| compound | space group | case | method | remark | result |
|---|---|---|---|---|---|
| Pca2₁ Hf0.5Zr0.5O2 with 6.25% La on cation sites, compensated by vacancies on 1.56% of O sites | - | film constrained in plane to the (001) net of the polar phase, biaxially strained by -1%, own lowest-energy orientation, alloy modeled by one Hf15Zr15La2O63 SQS | DFT-LDA | not checked against measurements | shortest lattice parameter of the pseudocubic cell 4.972 Å; intermediate pseudocubic lattice parameter 5.096 Å; longest pseudocubic lattice constant 5.173 Å |
| aqueous-phase [Ta(C4H5NO4)(OH)3] | - | octahedral, singlet, ligand bound by 1 amine N and 2 carboxyl O; ligand, in any protonation state: L-aspartate | ωB97M-V/SMD//B3LYP-D4 with 12 explicit outer waters | - | Σq_IAO(outer H2O) 0.13 e |
| YGa6 | P4/nbm | r2SCAN structure | r2SCAN + Boltzmann transport with a constant relaxation time | this method missed its lab check on Hall coefficients for a constant mean free path; so anisotropic that a polycrystal's value can lie far from the mean | ordinary Hall coefficient for B ∥ a and ωcτ ≪ 1 at 295 K (RH < 0 for electrons) -4.49 ×10⁻¹⁰ m³/C; ordinary Hall resistivity per unit field ρH/B at 295 K for weak B along c (negative for electron-like conduction) 0.447 ×10⁻¹⁰ m³/C; directionally averaged low-field Hall coefficient R0 at T = 295 K -2.84 ×10⁻¹⁰ m³/C |
| Ti–Cl bond scission in TiCl* to give Ti* and Cl* on Al-terminated γ-TiAl(110) | - | - | r2SCAN+rVV10//rev-vdW-DF2 | this method puts whole depositions too far uphill; the energy of spin polarization is rev-vdW-DF2's; the slab's lower magnetic state isn't used | surface reaction energy ΔE, each adsorbate in its own cell 1.01 eV |
| AB-type thermal ALD process for Ir on Ir(111) (A = [Ir(chd)(EtCp)], B = O2) | - | doses: 10 Pa for 2 s then 100 Pa for 10 s, with 5 s purges, chd: 1,3-cyclohexadiene | a mean-field microkinetic model on r2SCAN+rVV10//rev-vdW-DF2 (worse than guessing on published processes) | this model missed its lab check; the model has no sink for the precursor's carbon, so any that stays limits growth; self-limited growth | net growth per cycle of iridium at a deposition temperature of 300 °C 0.35 atoms/nm²; net growth per cycle of iridium at a deposition temperature of 400 °C 1.6 atoms/nm² |
| clean W(110) vs. amorphous SiO2 with 4.1 OH/nm² | - | initial uptake of HfI4 after the inhibitor 3-hexyne (100 Pa; a layer with a one-molecule gap in each cell wherever it stays), precursor partial pressure 10 Pa | transition-state theory on rev-vdW-DF2//r2SCAN+rVV10 (no better than guessing on published processes) | this method missed its lab check on sticking probabilities; first steps on ideal surfaces, not a film's selectivity; one patch of a glass that a learned potential made; the limits are for a further step that takes 1 s or no time; the reference surface relaxed to a lower form; the slab has a lower form; this approach missed its lab check on selectivity; uptake on W(110) may be too high | lower limit of the common logarithm of the W(110)-to-SiO2 uptake-rate ratio at 350 °C -1.3; upper limit of log10 of the uptake rate on W(110) over that on SiO2 at 350 °C 0.2 |
| SiH4 adsorbed on Mo(110) precovered with 2.7 N(CH3)2 per nm² | - | 1.12 nm² cell | rev-vdW-DF2 | the layer rearranges into a higher form than its reference, and a lower one may exist; an adsorbed state may be short-lived; it may split as it lands | shortest Si–Mo bond length between adsorbate and surface 2.49 Å; shortest H–Mo bond length between adsorbate and surface 1.82 Å; longest Si–H bond in the adsorbed species 1.78 Å |
| gas-phase dissociative ionization e⁻ + W(OMe)4 → W(OMe)3⁺ + OCH3 + 2 e⁻ | - | - | r2SCAN-D4//ωB97X-D3(BJ) | not checked against measurements | thermochemical threshold at 0 K 9.51 eV |